[r2SCAN+rVV10] Sc4Co2Au (0001) in R-3m, #166, 14.2 Å thick: density of states N(E) averaged over approximately E_F ± 0.2 eV = 0.602 states/eV per atom
[HSE06] Co2Ge in P4/nmm, #129: density of states N(E) averaged over approximately E_F ± 0.2 eV = 0.282 states/eV per atom, DOS spin polarization near E_F = 7.95 %, largest local spin magnetic moment μ_spin = 1.967 Bohr magnetons
[LDA] ScTi4Rh5 (101) in P4/mmm, #123, 11.7 Å thick: density of states N(E) averaged over approximately E_F ± 0.2 eV = 0.875 states/eV per atom
[PBEsol] La2Pt6Zn (0001) in P-3m1, #164, 18.2 Å thick: density of states N(E) averaged over approximately E_F ± 0.2 eV = 0.312 states/eV per atom
[SG4] Hf2TiGe2 in P4/mbm, #127: density of states N(E) averaged over approximately E_F ± 0.2 eV = 0.827 states/eV per atom
[r2SCAN] Sc5ZrRu6 in Immm, (001) surface, 6.7 Å film: density of states N(E) averaged over approximately E_F ± 0.2 eV = 1.034 states/eV per atom
[r2SCAN] Nb2Pd (101) in I4/mcm, #140, 4.0 Å thick: density of states N(E) averaged over approximately E_F ± 0.2 eV = 0.857 states/eV per atom
[AM05] Li, (0001) surface slab, film thickness ~15 Å: density of states N(E) averaged over approximately E_F ± 0.2 eV = 0.508 states/eV per atom